Simulation summary

Formula & Space group & System & Theory & Remark & Result \\
\hline
wz-GaN:Be,Ge with 25% Be and 25% Ge as percentages of all cation sites & - & 0 GPa, Ga24Be12Ge12N48 quasirandom supercell, single configuration, one polar domain & r2SCAN+rVV10 & - & clamped-ion e33 -0.81 C/m2; e33 − e33^(0), with e33^(0) the clamped-ion term 1.34 C/m2; clamped-ion elastic stiffness C33 498 GPa \\
Re & P6_3/mmc, #194 & diffusion of interstitial fluorine & PBEsol on rescaled r2SCAN geometries & not checked against measurements; reaching this path from the most stable site may cost more & activation barrier for 3D migration neglecting zero-point vibrational energy 1.52 eV; ZPE-corrected 3D migration barrier (ZPE from r2SCAN) 1.49 eV \\
AlV2C & P6_3/mmc, #194 & diffusion of interstitial molybdenum & PBEsol on r2SCAN geometries & not checked against measurements & Em in the (001) plane 0.79 eV; upper limit on the migration energy for diffusion in all three dimensions 5.53 eV; highest saddle-point energy along the Mo diffusion path relative to bulk Mo 5.32 eV \\
P adatom on Ag(111) & - & - & transition-state theory on PBEsol with r2SCAN+rVV10's prefactor & the same calculation in r2SCAN+rVV10 missed its lab check on barriers; only a scale, as the barrier is under 3 kT & hopping rate per path in the easiest direction at 400 °C 3.8e+11 s⁻¹ \\
V_As defect in the vicinity of the interface between HfO2 and the Ga-terminated (001) surface of GaAs & - & GaAs side of interface 1 (upper cation-terminated (001) face, against HfO2), 1.8 Å deep, coordinated by 4 Ga & HSE06 & one site in one model; this method missed its lab check & effective correlation energy U for defect charge q = +2 -0.62 eV; effective correlation energy U for defect charge q = +1 1.14 eV; effective correlation energy U for defect charge q = 0 0.02 eV \\
a-InGaZnO (In:Ga:Zn = 5:1:6) & - & Zn atom (bonded to 4 O; 3.36 Å from the defect) at an O vacancy with one H 2.0 Å away (charge -1; as H on metal; the missing O was bonded to 1 In, 1 Ga and 1 Zn; the metals nearest to the vacant site are Zn at 1.6 Å, Ga at 1.7 Å, In at 2.3 Å, Zn at 3.4 Å and In at 3.4 Å) & LAK on r2SCAN geometries & such values missed their lab check; a learned potential made the glass; it may ionize in a larger cell; metals trap two of the electrons, and in HSE06 such forms are almost never as stable as charge +1 & QCC C_Q for Zn-67 41.7 MHz \\
a shorted capacitor of wurtzite GaN (0001) between V(110) electrodes & - & 8 cation planes thick, bcc V strained to fit the film, single domain, planes counted from the interface that the polarization points away from & r2SCAN+rVV10 & not checked against measurements; an interface reacted & local density of states at the Fermi energy in cation plane 7 0.037 per eV per cation; local density of states at the Fermi energy in cation plane 8 0.089 per eV per cation \\
reaction SiH3N(CH3)2* → N(CH3)2* + SiH3* on Si-terminated PtSi(011) (axes b < a < c) precovered with 3.8 CH2CHCH2 per nm² & - & slab area 1.58 × 10⁻¹⁴ cm² per cell & harmonic transition-state theory on RPBE//rev-vdW-DF2 & may be too fast, as any rise to the separated fragments isn't counted; the reactant is unbound in this method, so this means little & log10 of the forward rate constant in s⁻¹ at 200 °C -4.4; log10 of the forward rate constant in s⁻¹ at 300 °C -1.9; log10 of the forward rate constant in s⁻¹ at 400 °C -0.2 \\
zinc-blende GaP & F-43m & O on P's site next to O on P's site, charge -2, C1 symmetry, local vibrational mode: the 2nd highest of 5, shared by the defect's O and O & r²SCAN & the cell may be too small & harmonic vibrational wavenumber 503 1/cm; harmonic frequency calculated in the 64-atom host supercell with one k-point 504 1/cm; harmonic frequency with ¹⁸O replacing ¹⁶O at both O sites of the defect 476 1/cm \\
dissociation step *CCCHO → *HCO + *C2 on the (100) facet of Ir & - & - & harmonic transition-state theory on r2SCAN+rVV10//rev-vdW-DF2 & the same calculation in rev-vdW-DF2 missed its lab check on barriers & log10 of the forward rate constant in s⁻¹ at 200 °C 3.4; log10 of the forward rate constant in s⁻¹ at 300 °C 5.1; log10 of the forward rate constant in s⁻¹ at 400 °C 6.4; log10 of the backward rate constant in site⁻¹ s⁻¹ at 300 °C and unit coverages 5.7 \\
adsorbate-free Cu(111) & - & one impact of a neutral 50 eV Ar atom, impact at 55° to the surface normal on a slab at 0 K, incoming line at perpendicular distances of 1.03 and 1.82 Å from two uppermost Cu atoms, depth positive below the highest host atom and negative above & r2SCAN molecular dynamics & one trajectory, not a mean & distance from the projectile to the nearest atom at 100.5 fs 4.37 Å \\
N3≡Si• dangling bond near the Si3N4/Al0.25Ga0.75N polar-face interfaces & - & 1.0 Å into the amorphous Si3N4 from interface 2, the N face, (000-1), of Al0.25Ga0.75N against Si3N4, total charge 0, reaction: Si-H + H′2 → Si-H′ + HH′ & HSE06 & one path at one site in one model; not checked against measurements & reactant-state energy measured from the neutral passivated site and a gas-phase H2 molecule at infinite separation 0.88 eV; ΔETS relative to a lone neutral passivated DB and H2 gas 2.67 eV; energy of the final configuration relative to an isolated uncharged passivated centre and one H2 molecule in vacuum 0.21 eV \\
reaction SiH4* → SiH3* + H* on Si-terminated C54-TiSi2(111) precovered with 3.9 (Cp) per nm² & - & slab area 1.82 × 10⁻¹⁴ cm² per cell & optB88-vdW//rev-vdW-DF2 & the same calculation in rev-vdW-DF2 missed its lab check on clean surfaces' barriers; the layer has a lower arrangement that the search missed; the saddle has no imaginary mode on a rigid slab; the barrier may be too low, as DFT didn't follow the whole path & intrinsic activation energy of the surface step, from the adsorbed reactant 0.96 eV; energy of the activated complex relative to the reactant in the gas phase 0.61 eV \\
4-cation-layer rutile (P42/mnm) SnO2(110) slab in vacuum & - & 2×1, N-substituted faces, 1 × (2 N in place of 3 O) on each side per 43 Å² cell & r2SCAN+rVV10 & not checked against measurements & diagonal component of the surface stress tensor along the 6.40 Å cell edge (tension positive) 0.10 N/m; transverse surface stress (90° to the 6.40 Å cell axis, tensile > 0) 1.66 N/m; absolute shear surface stress along the 6.40 Å lattice vector 0.52 N/m \\
antiferrodistortive TiSrO3 & - & titanium-site silver (Ag(Ti)), charge -2, spin 1/2, about Ci symmetry, nucleus: Sr with 12 O at 2.54 to 3.13 Å, 3.41 Å from the atom with the most spin, mean of 4 alike & HSE06 & some of the distortion may be the host's own & ⁸⁷Sr quadrupolar coupling constant CQ -18.0 MHz; nuclear quadrupole coupling asymmetry η 0.88; site spin magnetisation (Voronoi-cell integration) -0.001 electrons; integrated d spin density inside the atomic PAW sphere -0.001 electrons \\
adsorbate-free Pt(111) surface & - & ordered monolayer of the phosphonic acid C6H6F9O3P (R-PO(OH)2 → RPO3H* + ½ H2, R = 1H,1H,2H,2H-perfluorohexyl), 1-molecule cell, 3.75 molecules/nm² & optB88-vdW on rev-vdW-DF2 geometries & this kind of calculation missed its lab check; such changes were mostly too negative; noisy by about 0.05 eV & work function difference (coated minus uncoated) 0.06 eV \\
exchange reaction WO2Cl2(g) + GeH4(g) → WH(O)2Cl(g) + GeH3Cl(g) & - & - & PW6B95-D3(BJ)//ωB97X-D3(BJ) & not checked against measurements & activation enthalpy at 298 K relative to the separated reactants on the singlet surface 112.6 kJ mol⁻¹ \\
atomic H adsorbed on Co/Si-terminated CoSi(100) precovered with 15.4 H per nm² & - & 1.56 nm² cell & rev-vdW-DF2 & this method missed its lab check on clean surfaces; the clean surface's cell may differ in width & adsorption energy difference from the bare surface (positive if weaker) 0.18 eV \\
rock-salt MgO & - & magnesium-site mercury (Hg(Mg)), spin magnetic moments of 1 and 0 μB in charge states +1 and 0, respectively & HISS & such barriers missed their lab check, and real ones can be far lower & activation barrier for capture of a hole at charge 0, Marcus model 0.01 eV \\
atomic N coadsorbed with Cp on Ru(0001) (Cp preadsorbed at 1.9 per nm²) & - & slab area 1.59 × 10⁻¹⁴ cm² per cell & RPBE//rev-vdW-DF2 & the same calculation in rev-vdW-DF2 missed its lab check on clean surfaces; the clean surface's cell may differ in width & adsorption energy difference from the bare surface (positive if weaker) 0.07 eV \\
gaseous CrO2(OH)(OiPr) & - & name: hydroxo(isopropoxo)dioxochromium & ωB97X-D3(BJ) & - & shortest centre–ligand Cr–O bond distance 1.544 Å; longest center-to-ligand Cr–O distance 1.755 Å; smallest oxygen–chromium–oxygen angle 108 deg; widest angle at chromium between two Cr–O bonds 112 deg \\
protolytic ligand exchange Al(CH3CH(CH3)O)(CH3)(NH2) + NH3 → Al(CH3CH(CH3)O)(NH2)2 + CH4 in the gas phase & - & - & PW6B95-D3(BJ)//ωB97X-D3(BJ) & the same calculation in ωB97M-V missed its lab check on activation energies & activation enthalpy at 298 K relative to the separated reactants on the singlet surface 37.5 kJ mol⁻¹ \\
CdMg3Te4 & P-43m, #215 & cadmium-site antimony (Sb(Cd)), atomically ordered alloy & HSE06 & - & lowest stable defect charge state -1 e \\
a shorted capacitor of polar (Pca21) Hf0.5Zr0.5O2 (001) between W(110) electrodes & - & 8 cation planes thick, ordered alloy, bcc W strained to fit the film, abrupt single-domain model, polarization counted from cubic fluorite, with Nb in place of the metal of the electrode's first plane at its top interface, polarized toward the top interface, planes counted from the interface that the polarization points away from & r2SCAN+rVV10 & not checked against measurements & out-of-plane polar cation–anion displacement in cation layer 2 0.26 Å; out-of-plane polar cation–anion displacement in cation layer 3 0.27 Å; out-of-plane polar cation–anion displacement in cation layer 4 0.28 Å; out-of-plane polar cation–anion displacement in cation layer 5 0.28 Å; out-of-plane polar cation–anion displacement in cation layer 6 0.28 Å; out-of-plane polar cation–anion displacement in cation layer 7 0.28 Å \\
amorphous In-Ga-Zn oxide (In:Ga:Zn = 10:1:1) & - & In atom (bonded to 5 O at 2.02 to 2.19 Å), defect-free, quenched sample 6 & r2SCAN with semicore states & such values missed their lab check, which had only other elements; a learned potential made the glass & QCC C_Q for In-115 -93 MHz \\
YF3(010) with a single extra YF3 formula unit & - & reaction Y* + 3 F* + Al(CH3)3(g) → YF2(CH3)(g) + AlF(CH3)2(g) at the added Y atom (originally bonded to 6 F), periodic surface cell, 1.66 nm² in area & ωB97M-V//r2SCAN+rVV10 & r2SCAN+rVV10 missed its lab check on which materials etch & net reaction energy per atom removed 3.99 eV \\
wurtzite GaN & - & indium–boron defect pair (In(Ga)–B(Ga)), charge +1, spin 1/2, about C1 symmetry, nucleus: Ga with 4 N at 1.93 to 1.95 Å, 1.93 Å from the atom with the most spin, the lower in isotropic coupling's size of 2 such & HSE06 & the isotropic part lacks core polarization & ⁶⁹Ga A-tensor eigenvalue of least magnitude -97.6 MHz; middle principal value of A(⁶⁹Ga) by magnitude -98.2 MHz; principal value of A(⁶⁹Ga) with the greatest magnitude -99.8 MHz \\
zinc-blende SiC & - & silicon-site gold (Au(Si)), 3C polytype, charge +1, spin 1, about C1 symmetry & PBEsol on HSE06 geometries & the ground state is unsure & net spin magnetization summed over all Au sites 0.34 electrons; net spin magnetization summed over all C sites 1.41 electrons; net spin magnetization summed over all Si sites 0.24 electrons \\
monoclinic HfO2 & - & copper–tin defect pair (Cu(i)–Sn(Hf)), charge state +3 & r²SCAN & such values missed their lab check & O 1s binding energy shift relative to defect-free bulk in the initial-state approximation (single atom 0.9 Å from the defect centre) 2.02 eV; initial-state O 1s BE shift vs. pristine bulk (one atom at 2.1 Å from the defect center, lower-valued of 2 distinct environments there) 0.75 eV; O 1s BE(defective) − BE(pristine), initial state only, single atom, higher-valued of 2 kinds of site at 2.1 Å from the defect centre 2.04 eV; O 1s binding energy shift relative to defect-free bulk in the initial-state approximation (single atom 2.3 Å from the defect centre) 0.91 eV; O 1s binding energy shift relative to defect-free bulk in the initial-state approximation (single atom 2.4 Å from the defect centre) 0.80 eV; O 1s binding energy shift relative to defect-free bulk in the initial-state approximation (single atom 3.0 Å from the defect centre) 2.03 eV \\
ZrC & Fm-3m, #225 & cobalt diffusion via vacancies, at a Zr lattice site with a paired Zr vacancy, rich limits bounded by the pure elements or by spontaneously forming vacancies, no competing compounds included & r²SCAN & this method missed its lab check; a lower path may be missing; diffusion in real samples may be far faster & diffusion activation energy at the equilibrium vacancy concentration under Zr-rich conditions 9.25 eV; diffusion activation energy at the equilibrium vacancy concentration under C-rich conditions 8.11 eV \\
H-saturated Ge(100)-(2×1) dimer surface, one H per dimer atom & - & reaction Ge-H* + SiH2(NEt2)2 → Ge-SiH2(NEt2)* + HNEt2 (ligand exchange on a hydrogen-ended surface), slab model with a 1.28 nm² lateral cell & HSE06-D3(BJ)//r2SCAN+rVV10 & not checked against measurements; a lower path may exist & activation energy from the adsorbed state 0.57 eV; ETS relative to separated reactants -0.22 eV; activation energy of the reverse reaction starting from the adsorbed products 0.42 eV; maximum uphill energy along the full pathway through desorption, from any state to any later one 0.57 eV \\
electrode reaction [Cu(H2O2)(O2)(H2O)4]⁺ + e⁻ ⇄ [Cu(HO2)2(H2O)3] + H2O (aqueous) & - & ligand, in any protonation state: peroxide & ωB97M-V/SMD//B3LYP-D4 with no outer waters and a literature proton hydration energy & this method missed its lab check; the method's mean absolute error on like measurements is 0.49 V; a ligand is largely a radical, so the oxidation state is only formal & standard electrode potential relative to the standard hydrogen electrode (SHE) 0.71 V \\